## SnCdSSe in Pm, +3% biaxial strain in the (001) plane
rev-vdW-DF2 results
near-Fermi-level density of states (DOS, window half-width ≈ 0.2 eV): 0.039 states/eV per atom
strain energy per atom: 4.638 meV atom⁻¹
average in-plane stress (tensile positive): 0.942 GPa

## V2Hf2S7Se in P3m1
DFT-r2SCAN results
calculated bandgap: 0.00 eV

## ZrWMo2S8 in Pmm2, +2% strain along [100], no Poisson relaxation
PBE+D3(BJ) results
strain energy per atom: 4.210 meV atom⁻¹
uniaxial tensile stress (negative in compression): 3.759 GPa

## Ca2Mg4PBi3 in P3m1
PET-OMAD-S (machine-learned potential) results
bulk modulus K: 39 GPa

## Sn3Ge2SiN8 in Pm
DFT-r2SCAN results
lattice parameter a: 8.368 Å
unit-cell parameter b: 3.216 Å
unit cell dimension c: 8.436 Å
density: 5.397 g/cm3
nearest-neighbor distance averaged over all atoms: 1.861 Å
conventional unit cell angle β: 119.6 °

## TiW2NbO8 in Pmmm
DFT-PBE results
remark: doubtful: it includes the strain energy of another functional's geometry
formation energy: -2.25 eV per atom

## Ti2SnCN2 in P3m1
MACE-MPA-0 (machine-learned potential) results
remark: without LO-TO splitting
ω_max(Γ): 527 cm^-1

## scandium niobate in P2_1, constrained to the AlNbO4 lattice
DFT-PBEsol results
nearest-neighbor distance averaged over all atoms: 1.944 Å
mean Sc-site bond distance (CN = 6): 2.059 Å

## InAlPSb in R3m, -2.4% biaxial strain in the (0001) plane
DFT-PBEsol results
relative change in the (0001) interplanar spacing: 1.585 %

## SrC2N2S2 in C2/c, -3% equibiaxial strain in (001), other strain components zero
DFT-r2SCAN results
calculated bandgap: 4.11 eV

## BaS2 in C2/c, +6.75% shear strain between [100] and [010]
DFT-PBE results
remark: doubtful
mh* (harmonic average over directions): 1.452 m0

## GeSb4S4 in P-3m1
rev-vdW-DF2 results
formation energy: -0.25 eV per atom

## VCuCl2F in C2/m, external pressure of 4.5 GPa
DFT-r2SCAN results
longest center-to-vertex distance in the Cu coordination polyhedron: 2.374 Å
relative volume change: -7.384 %

## NaLaZr2O6 in Cm
MACE-MPA-0 (machine-learned potential) results
remark: without LO-TO splitting
ω_max(Γ): 775 cm^-1

## Lu2GaAlO6 in R3
DFT-PBEsol results
formation energy: -3.07 eV per atom

## tungsten triselenide in P4/mbm, under biaxial strain of +1.5% in the (001) plane
PBE+D3(BJ) results
volume: 34.4 Å³/atom

## InGaO3 in R-3, under biaxial strain of +2% in the (0001) plane
SevenNet-l3i5+D3(BJ) (machine-learned potential) results
minimum optical phonon frequency ω_min at the Γ point (imaginary modes negative): 127.2 cm^-1

## YInOSe in R3m
MACE-MPA-0 (machine-learned potential) results
formation energy: -1.90 eV per atom

## In6SbAs5 in P3m1
DFT-PBE results
formation energy: -0.22 eV per atom

## CsCl-type SiRu
PET-OMat-S (machine-learned potential) results
volume: 12.7 Å³/atom

## PbCd3Se4 in Cm, under biaxial strain of +1.2% in the (100) plane
PET-OMat-S+D3(BJ) (machine-learned potential) results
volume: 29.2 Å³/atom

## PtPdSi2 in P2_1/m
SCAN results
near-Fermi-level density of states (DOS, window half-width ≈ 0.2 eV): 0.224 states/eV per atom

## In2Ga2Se3Te in P3m1
PBE+D3(BJ) results
bulk modulus K: 28 GPa

## TaSnS3Se, free-standing 2D crystal, +4% in-plane biaxial strain
SevenNet-0 (machine-learned potential) results
strain energy per atom: 17.77 meV atom⁻¹
average in-plane stress σ2D (+ tensile, − compressive): 1.659 N/m